Simulation summary

We ran r²SCAN on TiCa2O4 (No. 55) and found that its volume is 12.1 Å³ per atom.

We ran PET-OMat-S+D3(BJ) (machine-learned potential) on Cu2TeBr6 (No. 148) and found that its volume is 27.5 Å³ per atom.

When MoNb5 (No. 65) is calculated with OFR2, the calculated band gap is 0.00 eV.

We ran DFT-LDA on CeSeH (No. 194) and found that its magnetic moment is 0.32 μB per atom.

We ran DFT-LDA on Cd2Ti (No. 129) (in the unit cell of TiAg2) and found that its density of states within about 0.2 eV of the Fermi level is 0.580 states/eV per atom.

We ran MS-PBEl on GeC (P-6m2) and found that its volume is 11.2 Å³ per atom.

When AuScBa2O6 (No. 225) is calculated with HSE, the calculated smallest direct gap is 2.938 eV.

We ran rVV10 on NbSTe (P3m1) and found that its calculated band gap is 0.00 eV.

We ran HSE06+D3(BJ) on GaInTe3 (No. 36) and found that its calculated band gap is 0.92 eV.

We ran r²SCAN on Pb3La4GeO4 (No. 107) and found that its lowest optical phonon at the zone centre (negative if imaginary) is 35.03 cm⁻¹.

We ran r²SCAN+rVV10 on C2BrNO (No. 2) (remark: doubtful: it includes the strain energy of another functional's geometry) and found that its formation energy is -0.02 eV per atom.

When GaBiF6 (No. 148) ((11-20)-plane biaxial strain: +1%) is calculated with HSE06+BSE, the binding energy of the lowest direct exciton is 1.309 eV, the energy of the lowest bright exciton is 5.332 eV and the refractive index at 589 nm with excitons is 1.694.